* niobium monocarbide(110) slab (Fm$\bar{3}$m, cubic), 15.8 Å slab model cleaved along a stepped path, 4.48 Å by 6.34 Å cell, C atom 1.47 Å deeper than the atom nearest the vacuum: DFT (r2SCAN) (remark: may depend on the slab's thickness; r2SCAN probably overstates the clean faces' magnetism) Bader effective charge Q -1.67 e, minimum C-Nb distance 2.018 Å
* titanium carbide(111) slab (Fm$\bar{3}$m, cubic), 17.5 Å slab, with a stepped cut in a cell of 6.12 × 6.12 Å at 60°, for the C atom 0.03 Å below the outermost atom: DFT (r2SCAN) (remark: r2SCAN probably overstates the clean faces' magnetism) Bader effective charge Q -0.91 e, d$_{min}$(C-C) 1.347 Å, local magnetic moment 0.02 Bohr magnetons
* AlN (P63mc), (01-12) surface, wurtzite structure, 18.3 Å slab, with a stepped cut in a cell of 6.21 × 7.96 Å at 67°, on one of the slab's two faces, for the Al atom 0.07 Å below the outermost atom: DFT (r2SCAN) (remark: may depend on the slab's thickness) Bader effective charge Q 2.34 e, minimum Al-N distance 1.768 Å
* silicon(211) slab (Fd$\bar{3}$m, cubic), 18.9 Å slab, a cut that shares one atomic plane's atoms between the two sides, reconstructed in a cell of 3.85 × 18.84 Å, for the Si atom 1.36 Å below the outermost atom: DFT (r2SCAN) (remark: may depend on the slab's thickness; the slab may have begun to change phase, so it may depend on the thickness) Bader effective charge Q -0.14 e, d$_{min}$(Si-Si) 2.292 Å, local magnetic moment 0.00 Bohr magnetons
* NaCl (Fm-3m), (110) surface, 15.8 Å slab, with a stepped cut in a cell of 5.60 × 7.92 Å, for the Cl atom 1.98 Å below the outermost atom: DFT (r2SCAN) Bader effective charge Q -0.88 e, minimum Cl-Na distance 2.672 Å
* tantalum carbide(111) slab (Fm$\bar{3}$m, cubic), stepped cleavage, slab 15.5 Å thick, in-plane lattice vectors of 6.31 and 6.31 Å at 60° to each other, top carbon atom of one face: DFT (r2SCAN) Bader effective charge Q -1.53 e, minimum C-Ta distance 2.073 Å
* tungsten disilicide(100) slab (I4/mmm, tetragonal), C11b structure, 16.1 Å thick slab, stepped cleavage in a 3.21 × 15.60 Å surface cell, Si atom 1.44 Å below the topmost atom: DFT (r2SCAN) Bader effective charge Q 0.02 e, minimum Si-W distance 2.512 Å
* Pt (Fm-3m), (110) surface, 15.3 Å slab, with a stepped cut in a cell of 2.79 × 7.88 Å, for the Pt atom 1.10 Å below the outermost atom: DFT (r2SCAN) (remark: a lower, probably false magnetic state was set aside) Bader effective charge Q 0.00 e, d$_{min}$(Pt-Pt) 2.681 Å
* germanium telluride(11$\bar{2}$0) slab (R3m, rhombohedral), polar rhombohedral structure, 16.8 Å slab, with a stepped cut in a cell of 6.08 × 8.81 Å at 94°, for the Ge atom 2.03 Å below the outermost atom: DFT (r2SCAN) Bader effective charge Q 0.44 e, minimum Ge-Te distance 2.747 Å
* C (Fd-3m), (110) surface, 18.9 Å slab, with a stepped cut in a cell of 2.52 × 7.12 Å, for the outermost C atom: DFT (r2SCAN) Bader effective charge Q 0.00 e, d$_{min}$(C-C) 1.441 Å, local magnetic moment 0.00 Bohr magnetons
* nickel monosilicide(100) slab (Pnma, orthorhombic), MnP-type structure, axes b < a < c, 15.3 Å slab, cut between atomic planes 0.87 Å apart, with Ni outermost on one side and Si on the other, reconstructed in a cell of 5.56 × 6.69 Å, on the side cut with Ni outermost, for the outermost Si atom: DFT (r2SCAN) (remark: r2SCAN probably overstates the clean faces' magnetism) Bader effective charge Q 0.28 e, minimum Si-Ni distance 2.257 Å
* PbTe (Fm-3m), (110) surface, 16.2 Å slab, with a stepped cut in a cell of 6.54 × 9.24 Å, for the Pb atom 2.24 Å below the outermost atom: DFT (r2SCAN) Bader effective charge Q 0.74 e, minimum Pb-Te distance 3.081 Å
* ZnS (F-43m), (111) surface, 18.7 Å slab, with a stepped cut in a cell of 7.63 × 7.63 Å at 60°, on one of the slab's two faces, for the outermost Zn atom: DFT (r2SCAN) (remark: may depend on the slab's thickness) QTAIM charge (lower of the 2 different values it takes) 0.88 e, Bader partial charge Q$_B$ (max. of 2 distinct values) 0.94 e, minimum Zn–S separation (smallest of its 2 different values) 2.225 Å, distance from zinc to the closest sulfur atom (greater of 2 distinct values) 2.275 Å
* aluminum(310) slab (Fm$\bar{3}$m, cubic), 15.8 Å slab model cleaved along a stepped path, 6.31 Å by 7.98 Å cell, Al atom 0.54 Å deeper than the atom nearest the vacuum: DFT (r2SCAN) Bader effective charge Q -0.02 e, shortest Al-Al distance (the lower of its 2 distinct values) 2.723 Å, shortest Al-Al distance (the higher of its 2 distinct values) 2.726 Å
* iron monoaluminide(100) slab (Pm$\bar{3}$m, cubic), 17.0 Å slab, cut between atomic planes 1.42 Å apart, with Fe outermost on one side and Al on the other, reconstructed in a cell of 2.84 × 5.68 Å, on the side cut with Al outermost, for the Fe atom 1.21 Å below the outermost atom: DFT (r2SCAN) (remark: a lower, probably false magnetic state was set aside) Bader effective charge Q -2.48 e, minimum Fe-Al distance 2.345 Å
* magnesium oxide(211) slab (Fm$\bar{3}$m, cubic), stepped cleavage, slab 15.4 Å thick, in-plane lattice vectors of 5.93 and 7.27 Å, top magnesium atom: DFT (r2SCAN) Bader effective charge Q 1.63 e, minimum Mg-O distance 1.895 Å
* barium fluoride(110) slab (Fm$\bar{3}$m, cubic), fluorite-type structure, 15.3 Å slab, with a stepped cut in a cell of 4.38 × 12.39 Å, for the Ba atom 2.14 Å below the outermost atom: DFT (r2SCAN) Bader effective charge Q 1.72 e, minimum Ba-F distance 2.594 Å
* lithium fluoride(110) slab (Fm$\bar{3}$m, cubic), stepped cleavage, slab 15.5 Å thick, in-plane lattice vectors of 3.99 and 5.64 Å, top fluorine atom: DFT (r2SCAN) Bader effective charge Q -0.92 e, minimum F-Li distance 1.916 Å
* silica(0001) slab (P3$_1$21, trigonal), α-quartz structure, 16.2 Å slab, cut between atomic planes 0.54 Å apart, with O outermost on both sides, reconstructed in a cell of 4.91 × 8.51 Å, for the Si atom 0.72 Å below the outermost atom: DFT (r2SCAN) (remark: may depend on the slab's thickness; the slab may have begun to change phase, so it may depend on the thickness) Bader effective charge Q 3.26 e, minimum Si-O distance 1.609 Å